First-principles data

## tetragonal ordered Mg0.25Cd0.75 (I4/mmm)
r2SCAN meta-GGA results
density: 7.047 g/cc
⟨dNN⟩: 3.106 angstrom
unit cell dimension a: 4.414 angstrom
lattice constant c: 8.744 angstrom
mean distance d_avg of the 12 nearest atoms from the Cd site: 3.111 angstrom

## tetragonal Al2AgRu3Ti2 (P4/mmm)
r2SCAN meta-GGA results
density: 8.044 g/cc
⟨dNN⟩: 2.626 angstrom
unit cell dimension a: 3.084 angstrom
lattice constant c: 12.17 angstrom
mean distance d_avg of the 8 nearest atoms from the Ag site: 2.754 angstrom

## cubic Ge3P4 (Fd-3m)
r2SCAN meta-GGA results
density: 4.208 g/cc
⟨dNN⟩: 2.407 angstrom
unit cell dimension a: 10.26 angstrom
mean distance d_avg of the 4 nearest atoms from the P site: 2.452 angstrom

## tetragonal BiIn2Sb (P4mm)
DFT (PBEsol) results
density: 8.189 g/cc
⟨dNN⟩: 3.045 angstrom
average distance from Bi to its 4 nearest neighbors: 3.087 angstrom
average distance from Sb to its 4 nearest neighbors: 3.030 angstrom

## TiSi5C6 (P3m1)
r2SCAN meta-GGA results
density: 3.341 g/cc
⟨dNN⟩: 1.897 angstrom
unit cell dimension a: 3.117 angstrom
lattice constant c: 15.38 angstrom
mean distance d_avg of the 4 nearest atoms from the Ti site: 1.996 angstrom

## tetragonal Co3Ge (I4/mmm)
r2SCAN meta-GGA results
remark: doubtful
density: 9.240 g/cc
⟨dNN⟩: 2.497 angstrom
unit cell dimension a: 3.598 angstrom
lattice constant c: 6.926 angstrom
mean distance d_avg of the 12 nearest atoms from the Co site: 2.513 angstrom

## Nb3Rh2Pt (P4/mmm)
r2SCAN meta-GGA results
density: 11.90 g/cc
⟨dNN⟩: 2.787 angstrom
unit cell dimension a: 2.833 angstrom
lattice constant c: 11.81 angstrom
mean distance d_avg of the 12 nearest atoms from the Nb site: 2.817 angstrom

## tetragonal VTiAs (P4/nmm)
r2SCAN meta-GGA results
density: 6.024 g/cc
⟨dNN⟩: 2.525 angstrom
unit cell dimension a: 3.466 angstrom
lattice constant c: 7.974 angstrom
mean distance d_avg of the 6 nearest atoms from the As site: 2.590 angstrom

## trigonal Al2GaBSb4 (P3m1)
r2SCAN meta-GGA results
density: 4.872 g/cc
⟨dNN⟩: 2.523 angstrom
unit cell dimension a: 4.186 angstrom
lattice constant c: 13.96 angstrom
Sb-site bond distance averaged over the first neighbor shell: 2.579 angstrom

## tetragonal Al2Co3V (P4/mmm)
r2SCAN meta-GGA results
density: 6.708 g/cc
⟨dNN⟩: 2.455 angstrom
unit cell dimension a: 2.841 angstrom
lattice constant c: 8.639 angstrom
mean distance d_avg of the 14 nearest atoms from the V site: 2.625 angstrom

## cubic MoTa2Ti (Fm-3m)
r2SCAN meta-GGA results
density: 12.36 g/cc
⟨dNN⟩: 2.805 angstrom
unit cell dimension a: 6.477 angstrom
mean distance d_avg of the 8 nearest atoms from the Ta site: 2.805 angstrom

## monoclinic Bi2Te5 (C2/m)
r2SCAN+D3(BJ) results
density: 7.037 g/cc
⟨dNN⟩: 2.955 angstrom
unit cell dimension a: 14.62 angstrom
length of lattice vector b: 4.262 angstrom
lattice constant c: 9.707 angstrom
interaxial angle β in the conventional cell: 124.5 °